compound & case & functional & remark & E$_{seg}$^surf for solute left on TaN after separation (reference: substitutional site in bulk NiSi, negative if bound) [eV] \\
\hline
S substituting for Si at the coincidence interface of Pnma NiSi(010) with Ta-terminated WC-type TaN(0001) & one solute atom per 1.42 nm², matched at 5:19 surface cells, rotated by 7.4°, TaN strained by 3.5% and -3% & r2SCAN & not checked against measurements; an idealized interface, with no sites tried inside the TaN; the fracture surfaces are metastable; the host has moments that may be an artifact; the conductor would break within itself first & -3.42 \\